Crystal  Symmetry  Case  Functional  Remark  Result
Ru (0001), bare  -  reaction Ru(EtCp)(dmpd) → C14H19Ru* + H* (by C-H scission; Ru(EtCp)(dmpd) = (2,4-dimethylpentadienyl)(ethylcyclopentadienyl)ruthenium) at a full inhibitor layer of acetic acid (bound by AcOH → C2H3O2* + ½ H2; 7.6 per nm²), less one molecule per cell,, surface cell area 1.57 nm², p = 10 Pa  transition-state theory on r2SCAN+rVV10  not checked against measurements; a product has no bond to the surface, and might desorb; with estimated vibrations  log10 of the backward rate constant (s⁻¹) at 250 °C 7.0
amorphous InGaZnO4 of low density (5.24 g/cm³)  -  O atom (of those within 4 Å) whose 1s level changes most at an O vacancy (charge 0)  r2SCAN ΔSCF  not checked against measurements; a learned potential made the glass; some sites aren't minima in HSE06; some sites include a lasting rearrangement of the glass  mean O 1s binding-energy shift of the 5 sites coordinated by 1 In and 2 Ga, referenced to the mean for O in the defect-free film 0.09 eV; O 1s ⟨ΔE$_{b}$⟩ over the 7 sites with bonds to 1 In, 1 Ga and 1 Zn (zero at the mean O binding energy of the film without defects) -0.33 eV
fluorinated monoclinic HfO$_{2}$(-111) at a coverage of 18.3 F nm⁻²  -  one impact of a neutral 5 eV F atom, incidence ⊥ surface, F 1.14 Å off the incident axis at height 1.0 Å, Hf 1.30 Å off it at depth 0.5 Å, slab T = 0 K, depth from the top host atom (+ below, − above)  r2SCAN molecular dynamics  the total energy wasn't well conserved; one trajectory, not a mean  change in potential energy ΔU at t = 58.3 fs 1.94 eV; change in potential energy ΔU at t = 100.3 fs 2.66 eV; change in potential energy ΔU at t = 139.3 fs 2.45 eV; change in potential energy ΔU at t = 169.3 fs 1.81 eV; change in potential energy ΔU at t = 211.3 fs 1.71 eV
amorphous In-Ga oxide (In:Ga = 1:5)  -  Ga atom (bonded to 4 O; 3.26 Å from the defect) at an O vacancy holding one H (charge -1; as H on metal; the missing O was bonded to 1 In and 3 Ga; nearest metals Ga at 1.5 Å, Ga at 2.1 Å, Ga at 2.1 Å, In at 2.3 Å and In at 3.5 Å)  r²SCAN  such values missed their lab check; a learned potential made the glass; metals trap two of the electrons, and in HSE06 such forms are almost never as stable as charge +1  nuclear quadrupole coupling constant C_Q of ⁷¹Ga 20.7 MHz; EFG asymmetry parameter η 0.68
α-cristobalite SiO2(101) with 4.9 Si-CH3 per nm²  -  recoil ejection of O from the surface, O atom 2.45 Å below the topmost atom, with 2 O-Si bonds to the surface, 11.92 eV recoil along the outward surface normal, 1.63 nm² cell, 0 K, single trajectory  r2SCAN molecular dynamics  -  change in potential energy ΔU at t = 4.61 fs 1.87 eV; change in potential energy ΔU at t = 9.96 fs 5.38 eV; change in potential energy ΔU at t = 15.84 fs 7.89 eV; change in potential energy ΔU at t = 26.27 fs 9.26 eV; change in potential energy ΔU at t = 39.77 fs 10.04 eV; change in potential energy ΔU at t = 56.27 fs 10.20 eV
beta-trisilicon tetranitride  -  zinc-on-silicon substitution (ZnSi), q = -2, without phonon-carrier scattering, orientational average  PBEsol (partly with r2SCAN force constants) + T-matrix and Boltzmann transport  the same calculation in r2SCAN missed its lab check on dopants that give free carriers; the defect's scattering is probably a little low; may not be converged in the phonon mesh; this method makes the pure crystal's conductivity far too high; a defect's relative effect may be much too large  defect concentration for a 10% reduction in lattice thermal conductivity at room temperature 3.5e+18 cm^-3; defect concentration for a 50% reduction in lattice thermal conductivity at room temperature 5.4e+19 cm^-3
dissociation step *CF$_{3}$C(O)$_{2}$CHC(CF$_{3}$)O → *CHC(CF$_{3}$)O + *CF$_{3}$C(O)O on the (211) facet of Ir  -  -  harmonic transition-state theory on optB88-vdW//rev-vdW-DF2  the same calculation in rev-vdW-DF2 missed its lab check on barriers  log10(k$_{f}$/s⁻¹) at 200 °C 9.2; log10(k$_{f}$/s⁻¹) at 300 °C 9.9; log10(k$_{f}$/s⁻¹) at 400 °C 10.4; log10(k$_{rev}$/s⁻¹) at 300 °C, per site at unit coverages -3.1
Zr interstitial inside the layer of free-standing monolayer 1T-ZrS$_{2}$  -  -  HSE06  the same atoms are lower as another defect; such sites, shapes and spins missed their lab check  overall spin moment when the charge is +2 0.0 μB; overall spin moment when the charge is +1 1 μB; overall spin moment when the charge is 0 0.0 μB
monoclinic zirconium(IV) oxide  P2$_{1}$/c, #14  rhenium-on-zirconium substitution (ReZr), spin-polarized, total moment 1 μB at charge state -4 and 0 μB at charge state -5  HISS  one charge is never the lowest (negative U); an unsure charge correction; such barriers missed their lab check, and real ones can be far lower  height of the crossing point above the initial-state minimum in the configuration coordinate diagram, electron capture at q = -4 0.03 eV; Marcus activation energy for electron capture by the defect in charge state -4 0.03 eV
Al(CH$_{3}$)F adsorbed on the Mo(321) surface  -  -  r2SCAN+rVV10//rev-vdW-DF2  the same calculation in rev-vdW-DF2 missed its lab check  formation energy relative to Al(s), CH$_{4}$(g), HF(g) and H$_{2}$(g) -3.00 eV
gas-phase reaction WCl6 + SiH4 → WHCl5 + SiH3Cl  -  -  r2SCAN-D4//ωB97M-V  not checked against measurements  single-step enthalpy barrier at 298 K from separated reactants 107.4 kJ/mol
tantalum disilicide  P6$_{2}$22, #180  chromium on the tantalum sublattice at the (0001) stacking fault, displacement vector 1/6[2-1-10]  r²SCAN  -  Bader charge on Cr at the site closest to the fault plane 0.58 e; distance between chromium and its closest atom, for Cr on the site nearest the fault plane 2.562 angstrom; net atomic charge of Cr from Bader analysis, far from the fault 0.62 e; d$_{NN}$(Cr) far from the fault 2.539 angstrom; relaxation volume far from the fault -5.8 Å^3
splitting of SiH$_{3}$SiH$_{2}$* into SiH$_{3}$* and SiH$_{2}$* on the NiSi$_{2}$(111) surface with silicon as the outermost layer  -  -  harmonic transition-state theory on r2SCAN+rVV10//rev-vdW-DF2  the same calculation in rev-vdW-DF2 missed its lab check on barriers  log10(k$_{f}$/s⁻¹) at 200 °C 4.4; log10(k$_{f}$/s⁻¹) at 300 °C 5.7; log10(k$_{f}$/s⁻¹) at 400 °C 6.7; log10(k$_{rev}$/s⁻¹) at 300 °C, per site at unit coverages 3.2
bare α-Al2O3(0001)  -  recoil ejection of Al from the surface, Al atom 1.01 Å below the topmost atom, with 6 Al-O bonds to the surface, 25.2 eV recoil along the outward surface normal, 1.37 nm² cell, 0 K, single trajectory  r2SCAN molecular dynamics  -  spin moment inside the atomic spheres of the aluminum at 34.21 fs 0.01 μB; spin moment inside the atomic spheres of the aluminum at 40.36 fs 0.00 μB; spin moment inside the atomic spheres of the aluminum at 48.51 fs 0.00 μB; spin moment inside the atomic spheres of the aluminum at 56.12 fs 0.00 μB; spin moment inside the atomic spheres of the aluminum at 66.42 fs 0.00 μB; spin moment inside the atomic spheres of the aluminum at 78.17 fs 0.03 μB
CsCl-type RuSi(110) slab with one Pt-for-Si substitution 4.2 Å below its Ru/Si-terminated surface  -  -  rev-vdW-DF2  -  height h of Pt above the top atoms of the bare surface -4.21 angstrom; off-site displacement of Pt 0.01 angstrom; nearest-neighbor Pt–Ru distance 2.57 angstrom; nearest-neighbor Pt–Si distance 2.92 angstrom; q$_{Bader}$(Pt) -0.45 e; maximum host-atom displacement Δr$_{max}$ 0.10 angstrom
missing O atom near the interface of amorphous Al$_{2}$O$_{3}$ with amorphous InGaZn$_{4}$O$_{7}$  -  d = 3.8 Å from interface 2 into a-InGaZn$_{4}$O$_{7}$, first shell 1 Ga / 1 In / 1 Zn, E$_{F}$ = E$_{V}$ (a-InGaZn$_{4}$O$_{7}$), μ ref. O$_{2}$ molecule  r²SCAN  one site in one model; not checked against measurements  formation energy of the defect with charge q = +1 3.48 eV; formation energy of the defect with charge q = 0 4.10 eV